According to HSE06, Al$_2$S$_2$Se [I4$_1$md] has a calculated bandgap energy of 3.81 eV.
According to r2SCAN-L, Mo$_3$TaSe$_6$Te$_2$ [Cm] has a calculated bandgap energy of 0.00 eV.
According to PBEsol+DMFT, TiSnS2Se2 [Cm] (-2.4% uniaxial strain along [010]) has a calculated bandgap energy of 0.00 eV.
According to HSE06, sodium copper manganese selenide (NaCuMnSe$_2$) [Cm] has a calculated bandgap energy of 1.77 eV.